{"compound": "HCl-mediated splitting of the Al–O bond in the Al(OH)2(H2O)-OSi(OH)3 cluster model of aluminum silicate in aqueous media", "system": "3 further explicit waters, etchant at 1 mol/L, its parts already together, a path on which the metal first binds the new group", "method": "r2SCAN-D4/SMD//B3LYP-D4", "remark": "this method missed its lab check; includes the metal's uptake of water; the metal may hold too few waters; forms with a further bridge, which can be much lower, were left out", "G_rel of the reactant complex (RC) at 25 °C, with the infinitely separated reactants set to zero [kJ mol⁻¹]": -33.2, "relative Gibbs energy of TS1 (Al-Cl formation, 25 °C, separated reactants taken as zero) [kJ mol⁻¹]": -17.0, "free energy of intermediate 1 (bond not yet cleaved, new ligand other than water bound to the metal) at 25 °C with respect to the separated reactants [kJ mol⁻¹]": -30.9, "relative free energy of the second transition structure (H transfer) at 25 °C, with the sum of the isolated reactants set to zero [kJ mol⁻¹]": -0.8, "G(INT2) − G(separated reactants) at 25 °C (bond intact, new non-aqua ligand on the metal) [kJ mol⁻¹]": 0.6, "Gibbs free energy of TS3 (Al-O bond cleavage) relative to the separated reactants at 25 °C [kJ mol⁻¹]": 13.1}